formula & space group & case & functional & theoretical widest gap near the Fermi level [eV] & largest spin moment on one atom [μB] \\
\hline
RbNa2AuO2 & Pnnm, No. 58 & Ca atom occupying a Na lattice site, 1 in 16 & hybrid DFT (HSE06) & 2.850 & 0.036 \\